The point defect V_Ba in ordered BaSe₀.₅S₀.₅ [#166] was studied in r2SCAN+rVV10 with HSE06 band edges (remark: further charges may be stable), where its unpaired electron count at charge +4 equals 0.00, its unpaired electron count at charge +2 equals 0.00, its unpaired electron count at charge -1 equals 1 and its unpaired electron count at charge -2 equals 0.00. The (101̄1) surface plane of K₅AuP₂ [#194] (outermost layer K, subsurface K, K and KP) was studied in r2SCAN+rVV10, where its outward relaxation of surface K atoms relative to the slab center equals 0.12 Å. The point defect Oᵢ in Ca₂Ti₃O₈ [#12] was studied in r2SCAN with HSE06 band edges (remark: further charges may be stable), where its emission linewidth at 300 K for electron capture by the -1 charge state equals 0.80 eV. A random substitutional alloy of CuSc₀.₂₆₇In₀.₇₃₃O₂ [#166] was studied in HSE06, where its calculated VBM–CBM gap equals 2.19 eV. Within r2SCAN+U, the (100) surface of VB2O4 [C2/c] (ending in B over O, from the bulk band edges) is found to have a conduction band minimum below the vacuum level of 1.08 eV. Dy vacancy in KDyS2 [R-3m] was studied in r2SCAN+rVV10 with HSE06 band edges (remark: further charges may be stable; 4f levels left out), where its (3+/+) charge transition level above the VBM equals 0.36 eV, its (3+/+) charge transition level below the CBM equals 2.85 eV, its (2-/3-) charge transition level above the VBM equals 1.60 eV and its (2-/3-) charge transition level below the CBM equals 1.62 eV. Within HSE06, the (110) surface of BaCoF5 [P212121] (ending in half a plane of F over F, F, 2 F and BaCoF2, from the bulk band edges) is found to have a conduction band minimum below the vacuum level of 5.45 eV. The (001) surface plane of Hf₂Ti₂C₃ [#12] (outermost layer Ti, subsurface C) was studied in r²SCAN, where its isotropic part of the surface stress tensor (positive for tension) equals 1.2 N/m. The (100) surface plane of alpha-Sr₂GeN₂ (outermost layer Ge, subsurface N) was studied in r²SCAN, where its isotropic part of the surface stress tensor (positive for tension) equals 1.7 N/m. Within r²SCAN, the (0001) surface of Ba2Sr6Ca3 [R-3m] (ending in Sr over Ba) is found to have an isotropic part of the surface stress tensor (positive for tension) of 0.1 N/m. Within r²SCAN, the (101̄4) surface plane of calcite-type ScBO₃ (outermost layer O, subsurface ScBO) is found to have an offset of occupied surface levels above the VB edge of 0.51 eV and an isotropic part of the surface stress tensor (positive for tension) of 1.1 N/m. A nearest-neighbor Ge_Si–Oᵢ pair in 4H-SiC [#186] was studied in r²SCAN (remark: at or just beyond a band edge in HSE06), where its (2+/+) charge transition level above the VBM equals -0.43 eV. Dy on Li's site in LiMg4Os2H13 [P63/mmc] was studied in r2SCAN with HSE06 band edges (remark: further charges may be stable), where its zero-phonon energy for hole capture at a centre of charge +1 equals 3.67 eV, its relaxation energy for hole capture in charge state +1 equals 0.55 eV, its mean phonon energy Eph for capture of a hole by the +1 charge state equals 72 meV, its lower bound to the Huang-Rhys S factor for hole capture at a centre in charge state +1 equals 7.5, its classical barrier for nonradiative hole capture in charge state +1 equals 4.47 eV and its emission maximum assuming radiative hole capture by a center of charge +1 equals 3.12 eV. N on O's site in GaGeO3 [P-31m] was studied in r2SCAN with HSE06 band edges, where its unpaired electron count at charge 0 equals 1 and its unpaired electron count at charge -1 equals 0.00. Y3MoO6 [R-3] was studied in r2SCAN+U, where its energy above the ground-state hull equals 0.0 meV per atom and its calculated density equals 5.35 g/cm^3. Within HSE06, a random substitutional alloy of CdGeP₁.₇₉₂As₀.₂₀₈ [#122] is found to have a calculated fundamental gap including spin–orbit effects of 1.59 eV and a calculated bowing constant of the band gap of 0.24 eV.